Computed values

- Ba2STe [R-3m, #166]: LDA (VWN) computed minimum direct band gap 1.709 eV